Calculated properties

[PBEsol] Pb2ZrTiO6 in Pmm2, started as Pmm2: energy of formation = -2.48 eV/atom
[PBE] Mo-Fe-Pt-Ni compound MoFePtNi in P4mm, No. 99: energy of formation = -0.12 eV/atom
[PET-MAD-S 1.6 (machine-learned potential)] tantalum molybdenum nitride TaMo3N4 in P2/m, No. 10: energy of formation = -0.68 eV/atom
[PBE] erbium terbium cobalt carbide Er2TbCo13C2 in P6/mmm, No. 191: energy of formation = -0.15 eV/atom
[PBEsol] HfZrTiO6 in Imm2: energy of formation = -3.33 eV/atom
[PBE] Cu2Nb2O7 in C2 (remark: doubtful): energy of formation = -1.85 eV/atom
[PBE] Ni-Co-Al compound NiCoAl2 in R3m, No. 160: energy of formation = -0.10 eV/atom
[LDA] alpha-GaN: energy of formation = -0.81 eV/atom; vs measured: formation enthalpy = -160 kJ/mol
[PET-OMat-S (machine-learned potential)] scandium indium yttrium nitride Sc2In3YN6 in Cm, No. 8: energy of formation = -0.79 eV/atom
[PBEsol] NaBaCeBiO6 in F-43m: energy of formation = -2.20 eV/atom
[MACE-MPA-0 (machine-learned potential)] ordered Sc2Mg0.5Zn0.5S4 in F-43m, No. 216: energy of formation = -1.69 eV/atom
[PBE] cesium gold yttrium iodide Cs2AuYI6 in P4/mmm, No. 123: energy of formation = -1.26 eV/atom
[LAK] copper germanide CuGe2 in I4/mcm, No. 140, Fmmm input geometry (remark: doubtful: it includes the strain energy of another functional's geometry): energy of formation = 0.39 eV/atom
[LDA] Hg3S2Te in P3m1: energy of formation = -0.29 eV/atom
[optB86b-vdW] cubic perovskite YAlO3 in Pm-3m, No. 221: energy of formation = -3.51 eV/atom; vs measured: YAlO3 (perovskite, Pnma): formation enthalpy = -1813.4 kJ/mol (298 K)
[PBE] Ni-Ag-Sn compound Ni2AgSn in Fm-3m, No. 225: energy of formation = -0.05 eV/atom
[LDA] Pt-Cu-Sn compound PtCuSn2 in P-3m1, No. 164 (remark: doubtful: it includes the strain energy of another functional's geometry): energy of formation = -0.35 eV/atom
[PBE+U] sodium tin manganese oxide Na2SnMn3O8 in Cmc21, No. 36: energy of formation = -1.94 eV/atom
[PET-MAD-S 1.6 (machine-learned potential)] Sc4Te2Se in R-3m, No. 166: energy of formation = -1.20 eV/atom
[PBE+U] Sr3CoV2O9 in P-3m1: energy of formation = -2.71 eV/atom
[LAK] ordered Ge0.625Sn0.375 in P3m1, No. 156 (remark: doubtful: it includes the strain energy of another functional's geometry): energy of formation = 0.06 eV/atom
[PET-MAD-S 1.6 (machine-learned potential)] Zr2Ta2Si3Ge in Pm: energy of formation = -0.40 eV/atom
[SevenNet-0 (machine-learned potential)] lithium lanthanum tin phosphide LiLaSnP2 in Pmmm, No. 47: energy of formation = -0.74 eV/atom
[r2SCAN+rVV10] TiMo2TaTe8 in Pmm2: energy of formation = -0.40 eV/atom